First-principles data

We ran DFT (LDA) on L12 Cu3Au and found that its density of states within about 0.2 eV of the Fermi energy is 0.272 states/eV per atom and its ⟨v_F⟩ is 9.025 10⁵ m/s.
When CsRbI8 in Pc (biaxial ε_∥ = +1%, (001) plane) is calculated with DFT (PBE), the volume is 52.6 Å3/atom.
When WSO6 in P4212 is calculated with DFT (PBEsol), the formation energy per atom is -1.23 eV per atom.
We ran SevenNet-0 (machine-learned potential) on LuScAl2O6 in P4/mmm (remark: without LO-TO splitting) and found that its highest-frequency Γ mode without LO–TO splitting is 889 1/cm.